Computed values

MgZn4Se5 (P3m1) was studied in HSE06, where its magnetic moment per atom equals 0.0 μB/atom. Within r2SCANh, LaN48Sc15W16 (R3, #146) is found to have a magnetic moment per atom of 0.0 μB/atom. Within HSE06, Na2O12P3SnY (Cc, #9) is found to have a magnetic moment per atom of 0.0 μB/atom. MoO4Zr (P-1, #2) was studied in r2SCAN+rVV10, where its magnetic moment per atom equals 0.0 μB/atom. AsGe2Te3 (Immm, #71) was studied in r2SCAN+rVV10, where its magnetic moment per atom equals 0.0 μB/atom. Within r2SCAN, GaO5SbSr (C2/c, #15) is found to have a magnetic moment per atom of 0.0 μB/atom. Within r2SCAN, InMg2N4Sb (Pc, #7) is found to have a magnetic moment per atom of 0.0 μB/atom. ScVSi (Immm) was studied in r2SCAN+rVV10, where its magnetic moment per atom equals 0.1 μB/atom. Within r2SCAN, NbVMo2B4 (Amm2) is found to have a magnetic moment per atom of 0.0 μB/atom. Within r2SCAN, lithium cyanamide (I4/mmm, #139) is found to have a magnetic moment per atom of 0.0 μB/atom. Bi2CaTe4 (R-3m, #166) was studied in HSE06, where its magnetic moment per atom equals 0.0 μB/atom. Nb4O32PdSr23 (Cm, #8) was studied in r2SCAN, where its magnetic moment per atom equals 0.0 μB/atom. Within r2SCAN+rVV10, tantalum iridium telluride (P2/m, #10) is found to have a magnetic moment per atom of 0.0 μB/atom. Within r2SCAN, Zr35Ti36NbAl36 (R-3m) is found to have a magnetic moment per atom of 0.0 μB/atom. MoO48W11Zn12 (C2, #5) was studied in r2SCANh, where its magnetic moment per atom equals 0.0 μB/atom. Ca4SiP4 (P-43n) was studied in r2SCAN, where its magnetic moment per atom equals 0.0 μB/atom. Within r2SCAN+rVV10, GaO3Si (C2/c, #15) is found to have a magnetic moment per atom of 0.0 μB/atom. AgAlS4Zn2 (I-42m, #121) was studied in r2SCAN, where its magnetic moment per atom equals 0.0 μB/atom. BSi2Ti6 (P-62m, #189) was studied in PBEsol, where its magnetic moment per atom equals 0.0 μB/atom. Within r2SCAN+rVV10, LuNi5Sn (Pnma, #62) (remark: the magnetic order is undecided) is found to have a magnetic moment per atom of 0.2 μB/atom. Nb3Te2 (I4/mmm, #139) was studied in r2SCAN+D3, where its magnetic moment per atom equals 0.0 μB/atom. Al10Ba7 (R-3m, #166) was studied in r2SCAN (remark: the magnetic order is undecided), where its magnetic moment per atom equals 0.0 μB/atom. Within r2SCAN+rVV10, antiperovskite Ca3NTl is found to have a magnetic moment per atom of 0.0 μB/atom. Within r2SCAN, PdZnZr6 (Pm-3, #200) (remark: the magnetic order is undecided) is found to have a magnetic moment per atom of 0.1 μB/atom.